DFT results

Crystal  Space group  System  Theory  Remark  Result
polar Pca2₁ phase of HfO₂ with 6.25 cat.% Sn  -  (111) film at -2% biaxial strain, one quasi-random Hf30Sn2O64 cell  DFT (LDA)  not checked against measurements  calculated band gap (counting any defect levels) 3.95 eV
ZrO₂ in the tetragonal P42/nmc phase  -  clamped to the polar phase's (101) plane at -3% biaxial strain, in its own lowest orientation  r2SCAN+rVV10  -  mean Bader charge of Zr 2.69 e; mean Bader charge of O -1.35 e
C49 hafnium disilicide  -  -  r2SCAN + SOC  not checked against measurements  product ρλ of resistivity and mean free path (constant mean free path, along a) 20.4 ×10⁻¹⁶ Ω m²; product ρλ of resistivity and mean free path (constant mean free path, along b) 41.4 ×10⁻¹⁶ Ω m²; product ρλ of resistivity and mean free path (constant mean free path, along c) 16.6 ×10⁻¹⁶ Ω m²; product ρλ of resistivity and mean free path (constant mean free path, averaged over directions) 22.5 ×10⁻¹⁶ Ω m²
low-density a-InGaZnO₄ (ρ = 5.53 g/cm³)  -  24 Zn atoms, defect-free, quenched sample 2  DFT-r2SCAN  not checked against measurements; a learned potential made the glass  standard deviation over atoms of the initial-state Zn 1s shift 0.39 eV; lowest initial-state Zn 1s binding-energy shift (relative to their mean) -0.72 eV; highest initial-state Zn 1s binding-energy shift (relative to their mean) 1.05 eV
monoclinic (P21/c) ZrO2 with Bi on 6.25% of the cation sites and compensating vacancies on 1.56% of the O sites  -  stress-free, one quasi-random Zr30Bi2O63 cell  DFT-r2SCAN  not checked against measurements  shortest edge of the pseudocubic cell 5.167 Å; middle edge of the pseudocubic cell 5.263 Å; longest edge of the pseudocubic cell 5.341 Å
additional H atom in a-TiN  -  in one cell, at the most stable site, with nearby atoms Ti 1.85, Ti 1.90, Ti 1.91 Å away  DFT-r2SCAN  a learned potential made the glass  Bader charge of H -0.56 e; rough partial volume of H 0.5 Å³; largest displacement of a host atom (one of Ti) 0.04 Å
amorphous In-Ga-Zn oxide (In:Ga:Zn = 1:3:6)  -  Ga atom (bonded to 4 O; 3.15 Å from the defect) at an O vacancy holding one H (charge +1; as H on metal; the missing O was bonded to 1 In and 2 Zn; nearest metals Zn at 1.9 Å, In at 2.1 Å, Zn at 2.4 Å, Zn at 3.0 Å and Zn at 3.0 Å)  DFT-r2SCAN  not checked against measurements; a learned potential made the glass; without the cell's charged background, about 0.2 eV higher per unit of positive charge; with the core hole its sign may differ  initial-state Ga 1s binding-energy shift (relative to its element's mean in the defect-free film) -0.12 eV; initial-state Ga 1s binding-energy shift (relative to the same atom without the defect) 0.15 eV
electron-impact ion-pair formation from gas-phase Nb(SiH₃)F₄ producing NbF₄⁻ and SiH₃⁺  -  -  ωB97M-V//ωB97X-D3(BJ)  not checked against measurements  thermochemical threshold energy at 0 K 8.07 eV
RuSi (ruthenium monosilicide)  Pm3̄m  freestanding 0.82-nm-thick (110)-oriented thin film, 4 atomic layers, 300 K, current along [1-10]  PBEsol + non-self-consistent spin-orbit coupling on rescaled r2SCAN geometries  not checked against measurements  ballistic conductance per width (Fermi level shifted by -0.2 eV) 6.54 G₀/nm; ballistic conductance per width (Fermi level shifted by -0.1 eV) 6.58 G₀/nm; ballistic conductance per width (Fermi level shifted by +0.1 eV) 5.82 G₀/nm; ballistic conductance per width (Fermi level shifted by +0.2 eV) 5.38 G₀/nm
clean ruthenium (0001) surface  -  reaction Si(OH)(OtBu)3 → Si(OH)(OtBu)2* + OtBu* (Si(OH)(OtBu)3 = tris(tert-butoxy)(hydroxy)silane), 1.01 nm² cell  optB88-vdW//r2SCAN+rVV10  r2SCAN+rVV10 missed its lab check on barriers; crowded by its periodic images  activation barrier (from the adsorbed state) 0.69 eV; transition-state energy (relative to the separated reactants) -1.01 eV
transition state of the gas-phase reaction Al(CH3CH(CH3)O)(CH3)2 + SiH(NH2)3 → AlH(CH3)2 + Si(NH2)3(OCH(CH3)2)  -  singlet path; second reactant: a molecular model of a hydride on nitride; surface modeled: silicon nitride  ωB97X-D3(BJ)  -  magnitude of the imaginary frequency 146 cm-1; Al-Si distance (additional bond between the two reactants) 2.82 Å; Al-Si Mayer bond order (additional bond between the two reactants) 0.15; total Hirshfeld charge on the first reactant's atoms 0.02 e
amorphous Si3N4 with 4.3 F and 4.3 NH per nm²  -  etch step (*N)SiF3 + H(g) → *NH + SiF3(g) (H• breaking the last Si-N back bond, from the N side; once the site has reacted with 2 HF), at a site with one Si that starts bonded to F at 1.57, F at 1.58, F at 1.58 and N at 1.67 Å, whose 1.67 Å bond breaks, 1.16 nm² cell  RPBE//r2SCAN+rVV10  not checked against measurements; one patch of a glass that a learned potential made; one site of one small amorphous model; the surface is metastable, as it has a lower form  adsorption energy before reaction (negative if bound) 0.09 eV
formation of Ti(NH)* and CH₃CH(CH₃)OH* from Ti(CH₃CH(CH₃)OH)(NH)* on TiN(100) terminated by both N and Ti atoms  -  -  r2SCAN+rVV10//rev-vdW-DF2  the same calculation in rev-vdW-DF2 missed its lab check  activation barrier from the adsorbed reactant 0.95 eV
gas-phase reaction Al(CH3CH(CH2)CH3)F2 → Al(CH3)F2 + CH3CHCH2  -  -  optB88-vdW//PBE0-D3(BJ)  the same calculation in ωB97M-V missed its lab check  reaction enthalpy at 298 K 71.3 kJ/mol
bare NiSi(010), in the setting Pnma, whose b is the shortest axis versus amorphous SiO2 with 4.1 OH per nm²  -  initial uptake of tricarbonyl(trimethylenemethane)ruthenium after the inhibitor aniline (100 Pa; a layer with a one-molecule gap in each cell wherever it stays), precursor at 10 Pa  transition-state theory on optB88-vdW//r2SCAN+rVV10 (no better than guessing on published processes)  r2SCAN+rVV10 missed its lab check on sticking probabilities; first steps on ideal surfaces, not a film's selectivity; one patch of a glass that a learned potential made; the limits are for a further step that takes 1 s or no time; the reference surface relaxed to a lower form; the slab has a lower form; this approach missed its lab check on selectivity; uptake on NiSi(010) is rough  lower limit of log10 of the uptake rate on NiSi(010) over that on SiO2 (250 °C) -3.2; lower limit of log10 of the uptake rate on NiSi(010) over that on SiO2 (350 °C) -4.9; upper limit of log10 of the uptake rate on NiSi(010) over that on SiO2 (250 °C) 0.7; upper limit of log10 of the uptake rate on NiSi(010) over that on SiO2 (350 °C) 2.5
HfO₂ (polar orthorhombic Pca2₁) doped with La on 6.25% of the cation sublattice and charge-balanced by vacancies on 1.56% of O sites  -  (111) film at 0% biaxial strain, one quasi-random Hf30La2O63 cell, single domain, axis 1 the long one and 3 along the polarization as counted from fluorite  DFT-r2SCAN  not checked against measurements  elastic constant C11 343 GPa; elastic constant C22 375 GPa; elastic constant C33 380 GPa; elastic constant C23 125 GPa; elastic constant C13 103 GPa; elastic constant C12 131 GPa
subsurface interstitial N under the Al-terminated RuAl(100) surface  -  1.4 N atoms/nm², most stable site 2.15 to 4.3 Å deep  rev-vdW-DF2  this method missed its lab check on pure metals  absorption energy (N taken from gaseous NH3 minus 3/2 H2, negative if exothermic) 1.26 eV; energy relative to N on the surface 1.10 eV
Mg/V co-doped rocksalt AlN with 16.7% Mg and 8.33% V on the cation sites  -  stress-free, one quasi-random Al36Mg8V4N48 cell  r2SCAN+rVV10  -  effective coordination number of N 5.7; mean bond length of N 2.030 Å
CHCHCHCHCH on the (111) surface of nickel  -  -  rev-vdW-DF2  -  net Bader charge on the adsorbate -0.77 e; work function change on adsorption (one adsorbate per 0.85 nm²) -1.02 eV; highest harmonic wavenumber of the adsorbate 3042 cm-1
M-phase (P21/c) HfO₂ (001) film with 2 layers of metal ions and vacuum on both sides  -  bare  HSE06 on r2SCAN+rVV10 geometries  not checked against measurements; it may have no barrier to the lower form; only metastable  surface energy (mean of both faces) 1.86 J/m2; energy relative to the bulk monoclinic (P21/c) phase 1527.4 meV per cation; magnitude of the difference between its faces' vacuum levels 0.00 eV
pseudomorphic Co on Zn(0001)  -  1 monolayer  r2SCAN+rVV10  -  work function 5.33 eV; shortest distance from the first layer to substrate Zn 2.58 Å; Bader charge per atom of the first layer -0.04 e; magnitude of the top layer's Hirshfeld spin moment per atom 1.85 μB; top layer's d-band centre relative to the Fermi level -1.66 eV
amorphous In-Ga oxide (In:Ga = 3:1)  -  O atom (bonded to 3 Ga; 3.02 Å from the defect) at an O vacancy (charge 0; the missing O was bonded to 1 In and 2 Ga; nearest metals Ga at 1.5 Å, In at 1.9 Å, Ga at 2.4 Å, Ga at 2.7 Å and Ga at 3.5 Å)  DFT-r2SCAN  not checked against measurements; a learned potential made the glass; with the core hole its sign may differ  initial-state O 1s binding-energy shift (relative to its element's mean in the defect-free film) 0.36 eV; initial-state O 1s binding-energy shift (relative to the same atom without the defect) 0.06 eV
ZrO₂ (polar orthorhombic Pca2₁) doped with Ba on 3.12% of the cation sublattice and charge-balanced by vacancies on 1.56% of O sites  -  (111) film at 0% biaxial strain, one quasi-random Zr31BaO63 cell, uniform polarization reversal with oxygen crossing the cation planes, through Pbcm  DFT-PBEsol  the same calculation in r2SCAN+rVV10 missed its lab check; real films switch at far lower fields  intrinsic coercive field from the path's steepest slope (forward) 16.0 MV/cm; intrinsic coercive field from the path's steepest slope (backward) 14.8 MV/cm
diamond cubic Si  Fd-3m  Ta on Si's site, charge -1, spin 1, about Td symmetry, nucleus: Si with 3 Si at 2.34 Å and 1 Ta at 2.49 Å, 2.49 Å from the atom with the most spin, mean of 4 alike  DFT-HSE06  -  net spin on the atom (in its Voronoi cell) 0.061 electrons; net s spin on the atom (in its PAW sphere) -0.006 electrons; net p spin on the atom (in its PAW sphere) -0.014 electrons; net d spin on the atom (in its PAW sphere) 0.012 electrons
amorphous SiO2 of ordinary density, built by bond switching  -  one Kr atom, at one cell's bottleneck, in a ring of 10 Si and 10 O atoms, centred 2.59 Å from the nearest atom of the undisturbed glass, closest contact Kr to O 2.85 Å  rev-vdW-DF2 on r2SCAN+rVV10 geometries  the same calculation in r2SCAN+rVV10 missed its lab check on average over such films; the glass is a bond-switching model  barrier to permeation (highest point of the easiest path through the glass, relative to the free gas) 0.77 eV; barrier to diffusion (highest point of the easiest path through the glass, relative to the lowest site) 1.02 eV
cleavage of the Si-N bond in Si(NH₂)₂(OH)-NHSiH₃ (Si3N4 cluster model) by aqueous HF in the presence of H₃PO₄  -  3 further explicit waters, etchant at 1 mol/L, its parts already together, associative path  r2SCAN-D4/SMD//B3LYP-D4  this method missed its lab check; the vibrations don't confirm a saddle; probably overstates the barrier, as another protonated group would leave first; ωB97M-V's Si-N barriers are far below those from measured etch rates  Gibbs energy barrier at 25 °C (largest rise from the reactants or any minimum reached first, even off the path) 64.8 kJ/mol; log10 of the Eyring rate per bond in s⁻¹ (25 °C, 1 mol/L of preassociated etchant) 1.4
amorphous In-Ga-Zn oxide (In:Ga:Zn = 1:1:2)  -  Zn atom (bonded to 4 O at 1.91 to 2.03 Å), defect-free, quenched sample 3  r2SCAN with semicore states  such values missed their lab check; a learned potential made the glass  quadrupole coupling C_Q of ⁶⁷Zn 15.1 MHz
bare Ir(111)  -  C atom (bonded to H and 2 C, and to Ir of the surface; one of 3 alike) of intact adsorbed pyridine, coverage 0.98 per nm²  r2SCAN ΔSCF on r2SCAN+rVV10 geometries  its lab check passed, but had no case like this  core-level C 1s binding energy (from the Fermi level, calibrated to one measured line) 284.22 eV
β-Ga₂O₃ film (C2/m phase, (001) orientation, free-standing, 8 cation layers)  -  indexed on a 12.2 × 3.0 × 5.8 Å cell, bare  r2SCAN+rVV10  not checked against measurements  effective coordination number in cation layer 1 (counted from the surface, mean of both faces) 4.1; effective coordination number in cation layer 2 (counted from the surface, mean of both faces) 4.9; effective coordination number in cation layer 3 (counted from the surface, mean of both faces) 4.9; effective coordination number in cation layer 4 (counted from the surface, mean of both faces) 4.9
Ir adatom on free-standing 1L 1H-WS₂ with a WS6 nanopore (one W and all six S bonded to it absent)  -  where it lands  r2SCAN+rVV10  -  Bader charge of Ir -0.82 e; Hirshfeld moment of Ir 0.00 μB; net spin moment 1 μB; shortest Ir-W distance 2.48 Å
TaTe4  P4/mcc  r2SCAN structure  LAK  without dispersion, so weakly bound layers or chains may lie too far apart  product ρλ of resistivity and mean free path (constant mean free path, along a) 67.2 ×10⁻¹⁶ Ω m²; product ρλ of resistivity and mean free path (constant mean free path, along c) 23.6 ×10⁻¹⁶ Ω m²; product ρλ of resistivity and mean free path (constant mean free path, from the conductivity's mean over directions) 41.6 ×10⁻¹⁶ Ω m²
non-crystalline In–Ga–Zn oxide with [In]:[Ga]:[Zn] = 2:1:1  -  O atom (bonded to 4 In; 2.61 Å from the defect) at interstitial H (charge -1; as H on metal; nearest metals Zn at 1.6 Å, In at 2.0 Å, In at 2.4 Å, Zn at 2.8 Å and Ga at 3.7 Å)  DFT-r2SCAN  not checked against measurements; a learned potential made the glass; usually not the lowest form at this charge; includes a lasting rearrangement of the glass; without the cell's charged background, about 0.2 eV higher per unit of positive charge; with the core hole its sign may differ  initial-state O 1s binding-energy shift (relative to its element's mean in the defect-free film) -0.23 eV; initial-state O 1s binding-energy shift (relative to the same atom without the defect) -0.11 eV